Simulation summary

Within DFT (PBE), ScInSn (space group I4$_{1}$/amd) is found to have a ΔE$_{f}$ of -0.43 eV atom⁻¹. Cs$_{2}$InAlO$_{4}$ (space group I$\bar{4}$) was studied in DFT (r2SCAN), where its ΔE$_{f}$ equals -2.20 eV atom⁻¹. Within DFT (r2SCAN), Tl$_{2}$UO$_{4}$ (space group Cmce) is found to have a ΔE$_{f}$ of -2.27 eV atom⁻¹. Within r2SCAN+rVV10, LaYbBiTe (space group F$\bar{4}$3m) is found to have a ΔE$_{f}$ of -1.53 eV atom⁻¹. Na$_{2}$EuYb$_{2}$ (space group P$\bar{3}$m1) was studied in r2SCAN+rVV10, where its ΔE$_{f}$ equals 0.07 eV atom⁻¹. Within r2SCAN+rVV10, CsPt$_{4}$Ga$_{4}$ (space group I4/m) is found to have a ΔE$_{f}$ of -0.52 eV atom⁻¹. Within DFT (LDA), pyrochlore Y$_{2}$Ge$_{2}$O$_{7}$ is found to have a ΔE$_{f}$ of -3.00 eV atom⁻¹. BaIn$_{2}$Te$_{4}$ (space group Cccm) was studied in r2SCAN+rVV10, where its ΔE$_{f}$ equals -0.96 eV atom⁻¹. AcIr$_{4}$B$_{4}$ (space group P4$_{2}$/n) was studied in DFT (r2SCAN), where its ΔE$_{f}$ equals -0.58 eV atom⁻¹. Within DFT (r2SCAN), CuAsF$_{6}$ (space group R$\bar{3}$) is found to have a ΔE$_{f}$ of -2.02 eV atom⁻¹. Na$_{2}$BaMgV$_{2}$O$_{8}$ (space group P$\bar{3}$m1) was studied in PBE0, where its ΔE$_{f}$ equals -2.65 eV atom⁻¹. Within DFT (r2SCAN), BaAg$_{2}$S$_{2}$ (space group P$\bar{3}$m1) is found to have a ΔE$_{f}$ of -1.05 eV atom⁻¹. Th$_{7}$Se$_{8}$ (space group Fm$\bar{3}$m) was studied in r2SCAN+rVV10, where its ΔE$_{f}$ equals -1.80 eV atom⁻¹. MgMo$_{2}$B$_{2}$ (space group P4/mbm) was studied in DFT (r2SCAN), where its ΔE$_{f}$ equals -0.22 eV atom⁻¹. Within DFT (r2SCAN), KNa2CuO2 (space group I4mm) is found to have a ΔE$_{f}$ of -1.23 eV atom⁻¹. Within r2SCAN+rVV10, BaY2IrPt (space group Pmmn) is found to have a ΔE$_{f}$ of -0.80 eV atom⁻¹. Within DFT (r2SCAN), ScAgPb (space group P6$_{3}$mc) is found to have a ΔE$_{f}$ of -0.33 eV atom⁻¹. Within DFT (r2SCAN), BaLaAl4 (space group F-43m) is found to have a ΔE$_{f}$ of -0.36 eV atom⁻¹. Within DFT (PBEsol), Zr$_{2}$OsPdAs$_{2}$ (space group P2$_{1}$/m) is found to have a ΔE$_{f}$ of -0.87 eV atom⁻¹. CsOH (space group Pnma) was studied in DFT (r2SCAN), where its ΔE$_{f}$ equals -1.41 eV atom⁻¹. In experiments on CsOH (Cmcm), the formation enthalpy is -406.7 kJ/mol, or -1.405 eV/atom (298 K). Within DFT (r2SCAN), UAl3Si (space group Cmmm) is found to have a ΔE$_{f}$ of -0.21 eV atom⁻¹. Within r2SCAN+rVV10, Cs$_{3}$B$_{2}$C$_{6}$ (space group R$\bar{3}$m) is found to have a ΔE$_{f}$ of -0.09 eV atom⁻¹. Within r2SCAN+rVV10, KPd$_{3}$Si (space group Pm$\bar{3}$m) is found to have a ΔE$_{f}$ of -0.13 eV atom⁻¹. Pt6Tl4B (space group R-3m) was studied in DFT (r2SCAN), where its ΔE$_{f}$ equals -0.18 eV atom⁻¹. Within DFT (PBEsol), PuPd$_{2}$ (space group I4/mmm) is found to have a ΔE$_{f}$ of -0.29 eV atom⁻¹. Within DFT (r2SCAN), BaAl$_{4}$ (space group I4/mmm) is found to have a ΔE$_{f}$ of -0.28 eV atom⁻¹. In the lab, it shows a formation enthalpy of -28 kcal/mol, or -0.243 eV/atom (298 K). Within DFT (r2SCAN), ScZrPt (space group P4/nmm) is found to have a ΔE$_{f}$ of -0.80 eV atom⁻¹. Within DFT (r2SCAN), SrMo$_{2}$N$_{3}$ (space group P$\bar{6}$m2) is found to have a ΔE$_{f}$ of -0.65 eV atom⁻¹. Ga$_{2}$TeSe (space group R3m) was studied in rev-vdW-DF2, where its ΔE$_{f}$ equals -0.42 eV atom⁻¹. Within DFT (r2SCAN), KNbO$_{2}$ (space group P6$_{3}$/mmc) is found to have a ΔE$_{f}$ of -2.33 eV atom⁻¹. Mg2V2O7 (space group P-1) was studied in DFT (r2SCAN), where its ΔE$_{f}$ equals -2.77 eV atom⁻¹. Experiment gives it a formation enthalpy of -2835.9 kJ/mol (triclinic, 298 K). ZnSn(BO$_{3}$)$_{2}$ (space group R$\bar{3}$) was studied in DFT (r2SCAN), where its ΔE$_{f}$ equals -2.20 eV atom⁻¹.